First-principles data

## TaSe₂ in Fmm2, -1% (010) biaxial strain
rVV10 results
density of states N(E) averaged over approximately EF ± 0.2 eV: 0.842 states/eV per atom
Fermi-surface average of vF: 2.522 10⁵ m/s
E_strain: 2.808 meV atom⁻¹
average in-plane stress (tensile positive): -1.989 GPa

## V₂TaGe₆ in C222, with the lattice vectors of Hf₂TaGe₆
MS0 results
density of states N(E) averaged over approximately EF ± 0.2 eV: 0.541 states/eV per atom

## AuAg in Pm3̄m
BEEF-vdW results
density of states N(E) averaged over approximately EF ± 0.2 eV: 0.272 states/eV per atom
ΔE relative to I41/amd: 36.10 meV atom⁻¹

## Ni3AuAl2 in P6/mmm, on the lattice of Ni3AuIn2
EV93 results
remark: doubtful
density of states N(E) averaged over approximately EF ± 0.2 eV: 0.832 states/eV per atom
maximum spin magnetic moment on a single atom: 0.088 μ_B